monoclinic lithium manganese iron oxide (Li<sub>4</sub>MnFe<sub>3</sub>O<sub>8</sub>) (space group C2/m, monoclinic)
functional: r2SCAN+U
largest atom-resolved magnetic moment: 3.98 μ_B
spontaneous magnetization: 0.00 T
ferromagnetic stabilization energy relative to the lowest competing magnetic order: -21 meV per magnetic atom

cubic MoSBr (space group F-43m, cubic)
functional: an optimally tuned hybrid with spin-orbit coupling
calculated band gap E<sub>g</sub>: 1.7 eV

HgHfCl6 (space group R-3)
functional: r2SCAN+rVV10
formation energy from the elements: -1.6 eV per atom

Al2VO4(PO4) (space group Amm2)
functional: r2SCAN+U
shear elastic modulus: 78 GPa
E: 191 GPa

cubic intermetallic CoBe<sub>4</sub>Al (space group F-43m, cubic)
functional: r²SCAN
density: 3.87 g/cm3
energy relative to the most stable decomposition products: -139 meV atom⁻¹
cohesive energy E<sub>c</sub>: 4.25 eV per atom

K3AuZn2As3 (space group P-62m)
functional: PBE
volume per atom: 28 Å³/atom

tetragonal silver aluminium telluride (space group P-4m2, tetragonal)
functional: r²SCAN
formation energy from the elements: -0.4 eV per atom

monoclinic cesium rubidium lutetium oxide (CsRbLu<sub>2</sub>O<sub>4</sub>) (space group P2/c, monoclinic)
functional: HSE06
calculated E<sub>g</sub> (direct): 4.38 eV
density: 7.68 g/cm3
energy relative to the most stable decomposition products: 11 meV atom⁻¹

triclinic thallium indium arsenide (Tl<sub>6</sub>InAs<sub>3</sub>) (space group P-1, triclinic), no spin
functional: r2SCAN+rVV10
volume per atom: 28 Å³/atom

trigonal argentous oxide (space group P-3m1, trigonal)
functional: PBE
calculated band gap E<sub>g</sub>: 0.0 eV
experiment: Ag2O (Pn-3m): band gap = 1.2 eV (300 K)

orthorhombic sodium neptunium oxide (Na<sub>3</sub>NpO<sub>4</sub>) (space group Fmmm, orthorhombic)
functional: r²SCAN
largest atom-resolved magnetic moment: 1.71 μ_B
spontaneous magnetization: 0.00 T
ferromagnetic stabilization energy relative to the lowest competing magnetic order: -1 meV per magnetic atom

Li2TiS3 (space group C2/m)
functional: r²SCAN
calculated band gap E<sub>g</sub>: 1.0 eV